formula  system  theory  remark  lg(k/s⁻¹) at 200 °C  lg(k/s⁻¹) at 300 °C  lg(k/s⁻¹) at 400 °C
inward diffusion of P at the Rh(100) surface  1.7 P atoms/nm², from its most stable site on the surface to that 2.15 to 4.3 Å deep  r²SCAN+rVV10 + harmonic transition-state theory on rescaled rev-vdW-DF2 geometries and vibrations  not checked against measurements; the saddle leads to a state with a displaced host atom  -26.2  -19.5  -14.7
outward diffusion of H at the Si/Ti-terminated C54-TiSi2(131) surface  axes a < b < c, the most weakly bound atom of an adsorbed layer of 9.5 H atoms/nm² (7 per cell), with the others left on the surface, from its most stable site 2.15 to 4.3 Å deep to that up to 2.15 Å deep, no tunneling  rev-vdW-DF2 + harmonic transition-state theory  not checked against measurements  8.0  8.9  9.6
outward hopping of C atoms at the TiSi(210) surface with Si/Ti termination  axes b < c < a, 1.0 C atoms/nm², from its most stable site up to 2.15 Å deep to that on the surface  BEEF-vdW + harmonic transition-state theory on rescaled rev-vdW-DF2 geometries and vibrations  not checked against measurements; a host atom moved far off its site  3.3  5.0  6.1